DFT results

When an As-on-Hf substitution (AsHf) in monoclinic HfO₂ (net magnetization 0 μB (q = -3), 1 μB (q = -4)) is calculated with HISS (remark: one charge is never the lowest (negative U); the same atoms are lower as another defect; a lower electronic state was found; it has rearranged away from the named sites; from an extrapolated curve; such values missed their lab check), the reorganization energy in charge state -4, from the optimized geometry of charge state -3 is 3.91 eV.